DFT results

According to PET-OMAD-S (machine-learned potential), Y₃TaN₄ (Cmmm) has a Voigt–Reuss–Hill shear modulus of 135.5 GPa, a VRH Young's modulus of 330.9 GPa, a Hill-averaged Poisson ratio of 0.221, a vL (polycrystal) of 6.841 km/s, a S-wave velocity of the polycrystalline material of 4.093 km/s and a ΘD (elastic) of 574.6 K.
At the PBEsol+D3(BJ)+SOC level, chlorogermane (GeH₃Cl) (Cmc2₁) (at 4 GPa) shows a theoretical minimum direct energy gap of 4.221 eV.